Nb₃B₂ (space group P4/mbm), (301) slab by r2SCAN meta-GGA -> γ_surf 3.2 J m-2
NaBi₃O₄Cl₂ (space group Amm2), (113) slab by r2SCAN+rVV10 -> γ_surf 0.7 J m-2
Ti₃Ta₂B₆ (space group Cmmm), (111) slab by r2SCAN meta-GGA -> γ_surf 3.3 J m-2
Ti₄SiC₂ (space group P6₃/mmc), (0001) slab by r2SCAN meta-GGA -> γ_surf 2.0 J m-2
Pd3S2 (space group R32), (02-21) surface by r2SCAN meta-GGA (remark: perhaps lowered by a distortion) -> γ_surf 0.8 J m-2
MgGaF₅ (space group C222₁), (010) slab by r2SCAN meta-GGA -> γ_surf 0.9 J m-2
CaCo2As2 (space group I4/mmm), (102) surface by r2SCAN meta-GGA -> γ_surf 0.9 J m-2
CaHf(BO₃)₂ (space group R-3), (10-14) slab by r2SCAN meta-GGA -> γ_surf 1.0 J m-2
AuGe₄ (space group Ccce), (010) slab by r2SCAN meta-GGA -> γ_surf 0.1 J m-2
Rb2PtSb (space group Cmcm), (100) surface by r2SCAN+rVV10 -> γ_surf 0.2 J m-2
AlPO4 (space group I-4), (211) surface by r2SCAN meta-GGA (remark: may be polar) -> γ_surf 1.2 J m-2
BaCrTeO6 (space group C2), (111) surface by r2SCAN meta-GGA (remark: may be polar) -> γ_surf 0.7 J m-2
olivine-type Lu₂ZnS₄, (201) slab by r2SCAN meta-GGA -> γ_surf 0.8 J m-2
Ca₅Si₂N₆ (space group C2/c), (11-2) slab by r2SCAN meta-GGA -> γ_surf 1.1 J m-2
zinc-blende GaBi (space group F-43m), (100) surface by r2SCAN+rVV10 -> γ_surf 0.6 J m-2
Mg₂SnGeN₄ (space group Pmn2₁), (110) slab by r2SCAN meta-GGA -> γ_surf 1.7 J m-2
In₃AsP₂ (space group Cc), (101) slab by r2SCAN meta-GGA -> γ_surf 0.7 J m-2
Cu₂HgSiTe₃S (space group Cm), (001) slab by r2SCAN meta-GGA -> γ_surf 0.3 J m-2
ordered InAs₀.₇₅P₀.₂₅ (space group P-43m), (100) slab by r2SCAN+rVV10 -> γ_surf 0.9 J m-2
ZnCo2S4 (space group Fd-3m), (110) surface, no spin by r2SCAN meta-GGA -> γ_surf 1.2 J m-2
CuIn5Te8 (space group P-4), (100) surface by r2SCAN+rVV10 -> γ_surf 0.5 J m-2
Ba₄BiAsO (space group I4mm), (101) slab by r2SCAN+rVV10 -> γ_surf 0.6 J m-2
Th₅GeSe₄ (space group Immm), (010) slab by r2SCAN meta-GGA -> γ_surf 0.7 J m-2
Sr2Sb (space group I4/mmm), (001) surface by r2SCAN+rVV10 -> γ_surf 0.6 J m-2
BeSnAsP (space group Cc), (11-1) surface by r2SCAN meta-GGA (remark: may be polar) -> γ_surf 1.0 J m-2
orpiment (arsenic trisulfide) (space group P2₁/c), (010) slab by r2SCAN+rVV10 -> γ_surf 0.2 J m-2
IrGa₄Al (space group I4/mcm), (112) slab by r2SCAN meta-GGA -> γ_surf 1.1 J m-2
Sr₂FeSbO₆ (space group P2₁/c), (110) slab by r2SCAN+U -> γ_surf 1.3 J m-2
RbCuHfTe₃ (space group P2₁/m), (100) slab by r2SCAN meta-GGA -> γ_surf 0.2 J m-2
MoRu3 (space group P-6m2), (20-21) surface by r2SCAN meta-GGA -> γ_surf 3.0 J m-2
ScHf₃N (space group P3m1), (10-12) slab by r2SCAN meta-GGA -> γ_surf 1.8 J m-2
nitrous oxide (space group Pnma), (010) slab by r2SCAN+rVV10 -> γ_surf 0.1 J m-2